Calculated properties

hydroxylated wurtzite ZnO(0001), with 5.6 bridging OH per nm², surface Zn atom (bonded to 4 O; 1.3 Å below the adsorbate-free surface's top heavy atom; Zn-O 1.95 to 2.03 Å) beside the adsorbed product of the step OH* + AcOH → OAc* + H2O, coverage 0.92 per nm²; PBEsol ΔSCF on r2SCAN+rVV10 geometries (remark: the slab has an unscreened polarization field; the slab's own field lowers the top's lines by roughly 0.2 eV against the substrate's; its calibration, in a metal, may not carry over; the product may have lower forms); Zn 2p3/2 core ionization energy (relative to the vacuum level of the surface with no adsorbate, calibrated using one experimental peak) 1024.31 eV